We ran MS-B86bl on Pb₃ZnSe₂Te₂ (Pmm2, No. 25) (same cell size and shape as Hg₃ZnSe₂Te₂) and found that its DOS near E_F (about ±0.2 eV) is 0.394 states/eV per atom.

When IrPbTe₄ (P2/m, No. 10) is calculated with rVV10, the DOS near E_F (about ±0.2 eV) is 0.549 states/eV per atom, the polycrystalline shear modulus in the Voigt-Reuss-Hill approximation is 22.98 GPa, the E_VRH is 59.68 GPa, the Poisson's ratio (Voigt–Reuss–Hill average) is 0.298, the speed of sound (longitudinal, polycrystalline) is 3.068 km/s and the shear sound speed (polycrystalline) is 1.645 km/s.

When CaEuFe₄Si₄ (Cmmm, No. 65) (-3% equibiaxial strain in (010)) is calculated with r2SCAN, the DOS near E_F (about ±0.2 eV) is 0.554 states/eV per atom, the spin polarisation near the Fermi level is 62.95 % and the largest atomic spin magnetic moment is 6.674 μ_B.

We ran optB86b-vdW on UAsSe (P4/nmm, No. 129) and found that its DOS near E_F (about ±0.2 eV) is 1.925 states/eV per atom, its spin polarisation near the Fermi level is 86.53 % and its largest atomic spin magnetic moment is 2.237 μ_B. Experimentally, it has an ordered moment of 1.5 μB (ZrSiS type, for U).